Formula & Space group & Method & Minimum pitch between two waveguides at 450 nm [nm] \\
\hline
magnesium acetylide (MgC2) & P42/mnm & MPB, on r2SCAN with the gap of HSE06 & 698 \\
wulfenite (lead molybdate) & - & MPB, on r2SCAN with the gap of HSE06 & 546 \\
TaSbO4 & C2/c & MPB, on r2SCAN with the gap of HSE06 & 520 \\
AlTiNbO6 & P42nm & MPB, on r2SCAN with the gap of HSE06 & 556 \\